DFT results

* Ba/Zr co-doped CaTiO$_3$ perovskite (4 Ba replacing Ca and 4 Zr replacing Ti per 8 f.u.), single stress-free SQS cell, P1, axes a$_{pc}$ ≤ b$_{pc}$ ≤ c$_{pc}$: LDA (remark: not checked against measurements; the perovskite cell's tilts and polarity may come from its cation order) largest deviation of a cell angle from 90° 0.1 degrees